compound	space group	functional	computed bandgap energy [eV]
As7Ga6In	R3m	revPBE0+SOC	1.44